YTiInAl in P4mm, tetragonal was studied in DFT-HSE06 (remark: not the ground state), where its B0 equals 75 GPa.
Within DFT-PBEsol, Ti₂PtPd in P4/mmm, tetragonal is found to have a B0 of 197 GPa.
Mo₆PtAg in Pm-3, cubic was studied in PET-OMAD-S (machine-learned potential), where its B0 equals 254 GPa.
Within PET-OMAD-S+D3(BJ) (machine-learned potential), YAgSe2 in P-3m1 is found to have a B0 of 70 GPa.
KSeO₂Br in P2₁/m, monoclinic was studied in DFT-r2SCAN, where its B0 equals 13 GPa.
Within MACE-MPA-0 (machine-learned potential), AlAu₂Cu₉ in P-3m1, trigonal is found to have a B0 of 133 GPa.
SrZn2O3 in Immm was studied in DFT-PBEsol, where its B0 equals 130 GPa.
Within PET-OMat-S (machine-learned potential), Nb₃Co₂Al₃ in P-62m, hexagonal is found to have a B0 of 155 GPa.